BiAl2Pd8 [No. 8] by r²SCAN -> principal component of the electric field gradient at the aluminum site 1.59 ×10²¹ V/m², ηQ(Al) 0.70, modulus of the aluminum nuclear quadrupole coupling e²Qq/h 5.64 MHz, highest Al NQR frequency 1.57 MHz, principal component of the electric field gradient at the bismuth site -7.82 ×10²¹ V/m², ηQ(Bi) 0.79
Pd2BiSe3 [No. 164] by r²SCAN -> principal component of the electric field gradient at the bismuth site -1.40 ×10²¹ V/m², ηQ(Bi) 0.00, modulus of the bismuth nuclear quadrupole coupling e²Qq/h 14.2 MHz, highest Bi NQR frequency 2.37 MHz, principal component of the electric field gradient at the selenium site -6.35 ×10²¹ V/m², ηQ(Se) 0.27
Rh2PbK2O6 [No. 12] by r²SCAN -> principal component of the electric field gradient at the rhodium site -2.38 ×10²¹ V/m², ηQ(Rh) 0.02
Cs2SrPbBr6 [P4/mmm] by r2SCAN+rVV10 -> principal component of the electric field gradient at the cesium site 0.022 ×10²¹ V/m², ηQ(Cs) 0.00, modulus of the cesium nuclear quadrupole coupling e²Qq/h 0.0019 MHz, highest Cs NQR frequency 0.0004 MHz, principal component of the electric field gradient at the strontium site 0.86 ×10²¹ V/m², ηQ(Sr) 0.00
RbNiUSe3 [Cmcm] by r2SCAN+rVV10 -> principal component of the electric field gradient at the rubidium site 2.18 ×10²¹ V/m², ηQ(Rb) 0.83, modulus of the rubidium nuclear quadrupole coupling e²Qq/h 7.04 MHz, highest Rb NQR frequency 3.90 MHz, principal component of the electric field gradient at the nickel site -5.81 ×10²¹ V/m², ηQ(Ni) 0.71
Nb8FeMn3O24 [No. 3] by r2SCAN+U -> principal component of the electric field gradient at the iron site 21.0 ×10²¹ V/m², ηQ(Fe) 0.34
IrY2As [No. 38] by r²SCAN -> principal component of the electric field gradient at the arsenic site -8.80 ×10²¹ V/m², ηQ(As) 0.29, modulus of the arsenic nuclear quadrupole coupling e²Qq/h 66.2 MHz, highest As NQR frequency 33.5 MHz
C14H12CdO8S [No. 13] by r2SCAN+rVV10 -> principal component of the electric field gradient at the cadmium site 10.6 ×10²¹ V/m², ηQ(Cd) 0.06, principal component of the electric field gradient at the sulfur site 0.79 ×10²¹ V/m², ηQ(S) 0.83, modulus of the sulfur nuclear quadrupole coupling e²Qq/h 1.32 MHz, highest S NQR frequency 0.731 MHz
Mg4B6O12S [I-43m] by r²SCAN -> principal component of the electric field gradient at the sulfur site 0.00 ×10²¹ V/m²
NiTa2P [No. 11] by r²SCAN -> principal component of the electric field gradient at the nickel site -2.12 ×10²¹ V/m², ηQ(Ni) 0.66, modulus of the nickel nuclear quadrupole coupling e²Qq/h 8.29 MHz, highest Ni NQR frequency 4.43 MHz, principal component of the electric field gradient at the phosphorus site 0.90 ×10²¹ V/m², ηQ(P) 0.78
Zn4ZrY5 [No. 123] by r²SCAN -> principal component of the electric field gradient at the zirconium site 2.41 ×10²¹ V/m², ηQ(Zr) 0.00, modulus of the zirconium nuclear quadrupole coupling e²Qq/h 10.3 MHz, highest Zr NQR frequency 3.08 MHz
V3TaSnO12 [No. 161] by r²SCAN -> principal component of the electric field gradient at the tin site 0.62 ×10²¹ V/m², ηQ(Sn) 0.00, principal component of the electric field gradient at the tantalum site 3.50 ×10²¹ V/m², ηQ(Ta) 0.00, modulus of the tantalum nuclear quadrupole coupling e²Qq/h 268 MHz, highest Ta NQR frequency 57.5 MHz
La2Pd2Pt4Si [I4/mmm] by r²SCAN -> principal component of the electric field gradient at the lanthanum site -5.05 ×10²¹ V/m², ηQ(La) 0.00, modulus of the lanthanum nuclear quadrupole coupling e²Qq/h 25.2 MHz, highest La NQR frequency 5.39 MHz, principal component of the electric field gradient at the palladium site -6.69 ×10²¹ V/m², ηQ(Pd) 0.00
TaLi6KO6 [No. 166] by r²SCAN -> principal component of the electric field gradient at the oxygen site 1.34 ×10²¹ V/m², ηQ(O) 0.53, modulus of the oxygen nuclear quadrupole coupling e²Qq/h 0.831 MHz, highest O NQR frequency 0.237 MHz
BiCdSrBaSb [No. 36] by r2SCAN+rVV10 -> principal component of the electric field gradient at the barium site 3.95 ×10²¹ V/m², ηQ(Ba) 0.63, modulus of the barium nuclear quadrupole coupling e²Qq/h 22.5 MHz, highest Ba NQR frequency 12.0 MHz, principal component of the electric field gradient at the strontium site 2.91 ×10²¹ V/m², ηQ(Sr) 0.22
La4GaAl3 [Pmm2] by r²SCAN -> principal component of the electric field gradient at the gallium site -1.39 ×10²¹ V/m², ηQ(Ga) 0.56, modulus of the gallium nuclear quadrupole coupling e²Qq/h 5.74 MHz, highest Ga NQR frequency 3.01 MHz
CrCs3F7 [No. 55] by r2SCAN+U -> principal component of the electric field gradient at the chromium site 11.0 ×10²¹ V/m², ηQ(Cr) 0.10, modulus of the chromium nuclear quadrupole coupling e²Qq/h 40.1 MHz, highest Cr NQR frequency 20.1 MHz
C11H13NO [No. 4] by r2SCAN+rVV10 -> principal component of the electric field gradient at the oxygen site 17.5 ×10²¹ V/m², ηQ(O) 0.78, modulus of the oxygen nuclear quadrupole coupling e²Qq/h 10.8 MHz, highest O NQR frequency 2.98 MHz, principal component of the electric field gradient at the nitrogen site -6.80 ×10²¹ V/m², ηQ(N) 0.12
BiCmO3 [C2/m] by r²SCAN -> principal component of the electric field gradient at the bismuth site -41.5 ×10²¹ V/m², ηQ(Bi) 0.11, modulus of the bismuth nuclear quadrupole coupling e²Qq/h 424 MHz, highest Bi NQR frequency 70.5 MHz
TlMnInCl4 [P21/m] by r2SCAN+U+rVV10 -> principal component of the electric field gradient at the thallium site -8.05 ×10²¹ V/m², ηQ(Tl) 0.64, principal component of the electric field gradient at the manganese site -1.33 ×10²¹ V/m², ηQ(Mn) 0.89, modulus of the manganese nuclear quadrupole coupling e²Qq/h 10.6 MHz, highest Mn NQR frequency 2.87 MHz
Ga3Au4Ca2Sb [No. 115] by r²SCAN -> principal component of the electric field gradient at the calcium site 0.80 ×10²¹ V/m², ηQ(Ca) 0.65, modulus of the calcium nuclear quadrupole coupling e²Qq/h 0.792 MHz, highest Ca NQR frequency 0.162 MHz, principal component of the electric field gradient at the antimony site -8.02 ×10²¹ V/m², ηQ(Sb) 0.00
Ca3ZnGa3Ge2 [P-62m] by r²SCAN -> principal component of the electric field gradient at the calcium site 1.46 ×10²¹ V/m², ηQ(Ca) 0.69, modulus of the calcium nuclear quadrupole coupling e²Qq/h 1.44 MHz, highest Ca NQR frequency 0.293 MHz, principal component of the electric field gradient at the zinc site -0.62 ×10²¹ V/m², ηQ(Zn) 0.00
Zn3Cu2NiHf3 [No. 189] by r²SCAN -> principal component of the electric field gradient at the zinc site -1.58 ×10²¹ V/m², ηQ(Zn) 0.06, modulus of the zinc nuclear quadrupole coupling e²Qq/h 4.66 MHz, highest Zn NQR frequency 1.40 MHz
WAlInO6 [No. 163] by r²SCAN -> principal component of the electric field gradient at the indium site -0.76 ×10²¹ V/m², ηQ(In) 0.00, modulus of the indium nuclear quadrupole coupling e²Qq/h 14.2 MHz, highest In NQR frequency 2.37 MHz, principal component of the electric field gradient at the aluminum site -0.027 ×10²¹ V/m², ηQ(Al) 0.00